Within HSE06 ΔSCF on r2SCAN+rVV10 geometries, a surface Al atom (bonded to 5 O, and to F of the adsorbate; 0.9 Å below the adsorbate-free surface's top heavy atom) beside reacted PF5 (split into F4HOP (with OH from the slab, with no bond to the surface) and F (on Al)) on hydroxylated α-Al2O3(0001), with 15.3 bridging OH per nm² (coverage 0.73 per nm²) (remark: its lab check passed, but had no case like this; its calibration, in a metal, may not carry over; other products may be lower) is found to have a core-level Al 2p3/2 binding energy (from the vacuum level of the adsorbate-free surface, calibrated to one measured line) of 77.57 eV.